Calculated properties

Formula, Symmetry, Case, Method, Result
ScZrCoGe2, "C2/m, No. 12", "Ti at the Sc position (Ti_Sc), doped with 25% titanium", HISS, D(E) averaged from about 0.4 eV below to about 0.4 eV above EF 0.340 states/eV per atom
Hf2CoAl3, "P6_3/mmc, No. 194", "neutral interstitial B atom (B_i), supercell size: 36 atoms", DFT (r2SCAN), D(E) averaged from about 0.4 eV below to about 0.4 eV above EF 0.562 states/eV per atom; spin polarisation in the vicinity of the Fermi level 4.11 %; total magnetization of the cell 8.836 Bohr magnetons; max. atomic spin moment ms 1.211 Bohr magnetons
hcp Ru, P63/mmc, "V substituting for Ru, 2.78% V", DFT-PBEsol, D(E) averaged from about 0.4 eV below to about 0.4 eV above EF 0.809 states/eV per atom
TiPdZn2, "F-43m, No. 216", "Ag at the Pd position (Ag_Pd), substituted fraction x = 1/8", DFT (LDA), D(E) averaged from about 0.4 eV below to about 0.4 eV above EF 0.448 states/eV per atom
AgCu19, "P-1, No. 2", -, DFT-PBEsol, D(E) averaged from about 0.4 eV below to about 0.4 eV above EF 0.296 states/eV per atom
VRu4Ge3, I4/mmm, "neutral Ru vacancy, 32-atom cell", DFT-PBEsol, D(E) averaged from about 0.4 eV below to about 0.4 eV above EF 0.558 states/eV per atom; spin polarisation in the vicinity of the Fermi level 18.68 %; total magnetization of the cell 0.993 Bohr magnetons; max. atomic spin moment ms 0.508 Bohr magnetons
L12 FePd3, "Pm-3m, No. 221", "Ru at the Fe position (Ru_Fe), substituted fraction x = 1/8", DFT-PBEsol, D(E) averaged from about 0.4 eV below to about 0.4 eV above EF 1.059 states/eV per atom; spin polarisation in the vicinity of the Fermi level -49.08 %; max. atomic spin moment ms 3.361 Bohr magnetons
SnGe8Si, "R3m, No. 160", "In at the Ge position (In_Ge) (site 4 of 8), substituted fraction x = 1/24", DFT (r2SCAN), D(E) averaged from about 0.4 eV below to about 0.4 eV above EF 0.118 states/eV per atom
Mg2Ge2S3Te3, Cm, -, DFT (r2SCAN), D(E) averaged from about 0.4 eV below to about 0.4 eV above EF 0.260 states/eV per atom
MoAl4, "Cm, No. 8", "Bi at the Mo position (Bi_Mo) (11-fold site), substituted fraction x = 1/6", r²SCAN+SOC, D(E) averaged from about 0.4 eV below to about 0.4 eV above EF 0.296 states/eV per atom
Ca4Cu8SiGeAs6, "I-42m, No. 121", -, BEEF-vdW, D(E) averaged from about 0.4 eV below to about 0.4 eV above EF 0.289 states/eV per atom; ΔH_mix relative to Ca2Cu4GeAs3 (P-4m2) and Ca2Cu4SiAs3 (P-4m2) -1.156 meV per atom
delafossite PdCoO2, R-3m, "W substituting for Co, 14.3% W", r²SCAN+rVV10, D(E) averaged from about 0.4 eV below to about 0.4 eV above EF 0.418 states/eV per atom